Computed values

Calculations on a single O adatom on Os(0001) with r2SCAN+rVV10 yield a distance to the nearest Os atom (at the easiest hop's saddle) of 1.97 Å, a height above the clean surface's outermost atom (at the easiest hop's saddle) of 1.46 Å, a Bader charge (at the easiest hop's saddle) of -0.89 e and a magnitude of its Hirshfeld spin moment (at the easiest hop's saddle) of 0.00 μB.